Computed values

Task: estimate the HSEsol result for Se5Te2Zn7 in No. 160.
Answer: calculated lowest direct bandgap 1.385 eV